Crystal; Symmetry; Case; Functional; Remark; Enthalpy referenced to the hexagonal wurtzite (WZ) structure [meV per atom]
CdS; P63/mmc; at 3 GPa; DFT-r2SCAN; doubtful: it includes the strain energy of another functional's geometry; 49.44